DFT results

compound; case; method; remark; lattice thermal conductivity at 300 K (free paths limited by boundaries to 20 nm) [W/(m K)]; lattice thermal conductivity at 300 K (free paths limited by boundaries to 100 nm) [W/(m K)]; lattice thermal conductivity at 300 K (free paths limited by boundaries to 1000 nm) [W/(m K)]
3C-silicon carbide; Ge dopant on a Si site, neutral, 1e20 defects/cm³; PBEsol (partly with r2SCAN force constants) + T-matrix and Boltzmann transport; "the same calculation in r2SCAN missed its lab check; may not be converged in the phonon mesh"; 30.9; 70.0; 124